optB88-vdW//rev-vdW-DF2 run on decomposition of surface-bound MoI4 to surface-bound MoI3 and I on Mo(110) with 10.7 coadsorbed H atoms per nm², 1.12 nm² cell (remark: the same calculation in rev-vdW-DF2 missed its lab check on clean surfaces' barriers; it may split as it lands; the barrier may be too high, as the path starts above the reactants' lowest state) finished: ETS − EIS, with the adsorbed reactant as initial state = 0.80 eV
r2SCAN+rVV10//rev-vdW-DF2 run on the reaction cyclo[CCCHCHCH]* → CCHCHCHC* on Ir(100) (remark: the same calculation in rev-vdW-DF2 missed its lab check) finished: ETS − EIS, with the adsorbed reactant as initial state = 1.04 eV
rev-vdW-DF2 run on reaction Rh(acac)(cod)* → Rh(acac)* + cod* on Rh(111) precovered with 1.3 acac per nm², 1.57 nm² cell, acac: acetylacetonate, cod: 1,5-cyclooctadiene (remark: this method missed its lab check on clean surfaces' barriers) finished: ETS − EIS, with the adsorbed reactant as initial state = 2.28 eV, apparent activation energy relative to the gas-phase reactant = -0.08 eV
RPBE//rev-vdW-DF2 run on reaction RuCp2* → Ru(Cp)* + (Cp)* on Ru(0001) precovered with 3.8 CO per nm², 1.59 nm² cell (remark: the saddle is mainly another motion than the bond's breaking; the reactant is unbound in this method, so this means little) finished: ETS − EIS, with the adsorbed reactant as initial state = 1.52 eV